Calculated properties

1. Mg on a Cu site at the Σ5 (310)[001] symmetric tilt grain boundary of θ-phase CuAl2, solute concentration at the boundary of 1 atom/0.91 nm²: GGA-PBEsol (remark: not checked against measurements) segregation energy from a substitutional site in bulk CuAl2 (negative if bound) (most stable site) -0.16 eV